{"compound": "CaPtN", "space_group": "P42/mmc", "system": "(110) plane strained biaxially by +4.5%, remaining dimensions unchanged", "method": "r2SCAN", "density of states within about 0.2 eV of the Fermi level [states/eV per atom]": 0.310, "energy relative to the unstrained cell [meV/atom]": 44.26, "mean in-plane stress, positive in tension [GPa]": 8.523}
{"compound": "FrSr2F5", "space_group": "I4/mmm", "method": "MS0", "mean electron mass [electron masses]": 0.49}